Computed values

PBEsol predicts that the band of the Si-O stretch of OH bonded to Hf and Si (mixed with the torsion of OH bonded to Si; 2 modes per cell) at the reacting site before the step Hf-O-H* + SiH3(NiPr2) → Hf-O-SiH3* + HNiPr2 (earlier: HfCl4 binds at O-H and loses Cl as HCl, then H2O replaces the grafted group's Cl with OH, releasing HCl (three times)) on α-cristobalite SiO2(101) with 4.9 single silanols per nm² (1.6 nm² cell) (remark: not checked against measurements; rough, from few k-points) has an in-plane infrared intensity I$_x$ + I$_y$ per cell of 270 km/mol.